First-principles data

When the reaction CuCl* + H* → Cu* + HCl* on Al/Cu-terminated η2-CuAl(001) (axes b < c < a) is calculated with harmonic transition-state theory on rev-vdW-DF2 (remark: this method missed its lab check on barriers; only an estimate, as no saddle converged), the 200 °C forward rate constant per site at unit coverages, log10(k/s⁻¹) is -6.1, the 300 °C forward rate constant per site at unit coverages, log10(k/s⁻¹) is -2.7, the 400 °C forward rate constant per site at unit coverages, log10(k/s⁻¹) is -0.2 and the log10 of the reverse reaction rate per site in s⁻¹ at unit coverages and 300 °C is 12.9. When V_Si near the interface of HfO2/SiO2 on Si(110) (0.8 Å into the Si from interface 1, the upper (110) face of Si against SiO2, at a site bonded to 1 O + 3 Si) is calculated with HSE06 (remark: one site in one model), the net spin magnetic moment in charge state +2 is 0.00 μ_B and the shortest interatomic distance across the vacant site, O-Si, for charge state q = +2 is 1.65 Å. We ran LDA on r2SCAN+rVV10 geometries on a free-standing (100) slab of nonpolar orthorhombic (Pbcn) ZrO2 with 6 cation layers (2 adsorbed H2O per face per 29 Å² surface unit cell, indices based on a 5.0 × 5.6 × 5.2 Å unit cell) (remark: the same calculation in r2SCAN+rVV10 missed its lab check; the Pbcn crystal isn't quite a minimum; the bare film is only metastable) and found that its E_ads per H2O on the clean slab (negative if exothermic) is -2.315 eV. When the gas-phase reaction Hf(MeCp)2(CH3)2 + Si(OH)(CH3)(OSiH3)2 → Hf(OSi(CH3)(OSiH3)2)(MeCp)(CH3)2 + MeCpH (second reactant: a molecular model of a silanol beside a methyl; surface modeled: a low-k organosilicate; MeCpH: 1-methylcyclopentadiene) is calculated with PW6B95-D3(BJ)//ωB97X-D3(BJ) (remark: not checked against measurements), the ΔHr(T = 298 K) is -14.3 kJ mol⁻¹. We ran PBE0-D3(BJ)/SMD//B3LYP-D4 on water-induced Sn–O bond scission in aqueous Sn(OH)F2-OSn(OH)3 (a molecular model of SnO2) (+3 explicit H2O, pure H2O, hydrolysis) (remark: this method missed its lab check; the change with temperature is unreliable; the metal has fewer neighbors than in many solids, so may react far more easily than its film; the metal may hold too few waters; ωB97M-V's barriers on metals are below measured ones; forms with a further bridge, which can be much lower, were left out) and found that its base-10 logarithm of the per-bond Eyring rate (s⁻¹) in neat water at 80 °C is 5.7 and its base-10 logarithm of the per-bond Eyring rate (s⁻¹) in neat water at 160 °C is 7.0. We ran r2SCAN with half a core hole on an O atom (of a hydroxyl; neighbours In at 2.12 Å (which has 5 O), Zn at 2.24 Å (5 O), In at 2.28 Å (6 O); H at 1.009 Å; 1.01 Å from the defect) at interstitial H (charge +1; as a hydroxyl; nearest metals Zn at 2.5 Å, In at 2.7 Å, In at 2.7 Å, In at 2.7 Å and Zn at 2.9 Å) in In-Ga-Zn oxide (amorphous, 2:1:3 metal atomic ratio) (1 eV smearing, energy calibration from the experimental ZnO peak position) (remark: not checked against measurements; a learned potential made the glass; includes a lasting rearrangement of the glass) and found that its O K-edge XANES peak height (absolute cross section, peak 1 of 3) is 0.79 Mb, its peak absorption cross section at the oxygen K edge (2nd peak out of 3) is 0.95 Mb and its σ_abs at the 3rd of 3 O K-edge peaks is 1.72 Mb. We ran r2SCAN+rVV10//rev-vdW-DF2 on HCN* → CH* + N* on Cl-precovered, Si-terminated NbSi2(10-12) (3.9 Cl/nm²) (in-plane cell area 1.53 nm²) (remark: the same calculation in rev-vdW-DF2 missed its lab check on clean surfaces' barriers; the barrier may be far too high, as the path may not begin at the reactant's lowest pose; any barrier to entering the layer is left out) and found that its TS energy vs. gas-phase reactant is -1.00 eV. We ran r2SCAN on an In atom (bonded to 5 O; 3.82 Å from the defect) at interstitial H (charge -1; as H on metal; nearest metals Ga at 1.6 Å, In at 2.1 Å, Zn at 2.9 Å, Zn at 3.4 Å and Zn at 3.4 Å) in amorphous In-Ga-Zn oxide (In:Ga:Zn = 1:2:1) (remark: not checked against measurements; a learned potential made the glass; usually not the lowest form at this charge; includes a lasting rearrangement of the glass; without the cell's charged background, about 0.2 eV higher per unit of positive charge; with the core hole its sign may differ) and found that its initial-state chemical shift of the In 1s binding energy from its mean in the defect-free film is 0.39 eV and its initial-state contribution to the In 1s binding energy shift, referenced to the same atom with no defect present is -0.20 eV. When a F interstitial defect (F_i) in Nb4N3 in #139 (host N forced off its site and replaced there by F, exposed to 1 bar HF + 1 bar H2, compound formation suppressed) is calculated with r2SCAN+rVV10 on rescaled r2SCAN geometries (remark: not checked against measurements; the lowest interstitial has a host atom off its site, which may take a high barrier to reach), the common logarithm of the equilibrium F-to-host atom ratio in solid solution at 100 °C is -25.4, the common logarithm of the equilibrium F-to-host atom ratio in solid solution at 400 °C is -15.9 and the common logarithm of the equilibrium F-to-host atom ratio in solid solution at 800 °C is -11.4. We ran PBEsol on the band of the antisymmetric Zn-O stretch of O bonded to four Zn (8 modes per cell) on fluorinated wurtzite ZnO(10-10), with 11.9 F per nm² (1.3 nm² cell) and found that its average length of the stretching bonds is 1.965 Å. When the reaction Si2H6* → 2 SiH3* on Co/Si-terminated CoSi(100) precovered with 1.9 (EtCp) per nm² (1.56 nm² cell) is calculated with harmonic transition-state theory on rev-vdW-DF2 (remark: this method missed its lab check on clean surfaces' barriers; it may split as it lands; the barrier may be too high, as the path starts above the reactants' lowest state; a lower path, on which other bonds change too, may exist), the log10 k_fwd (s⁻¹) at 200 °C is -1.3, the log10 k_fwd (s⁻¹) at 300 °C is 1.1 and the log10 k_fwd (s⁻¹) at 400 °C is 2.8. We ran r2SCAN on HSE06 geometries on Sc on Al's site in alpha-Al2O3 in R-3c (charge -1, spin 1/2, about C1 symmetry, nucleus: O with 3 Al at 1.81 to 1.95 Å and 1 Sc at 2.19 Å, 2.19 Å from the atom with the most spin, the 3rd highest in isotropic coupling's size of 3 such) and found that its ¹⁷O CQ is 2.77 MHz and its N↑ − N↓ in the atom's Voronoi cell is 0.017 electrons.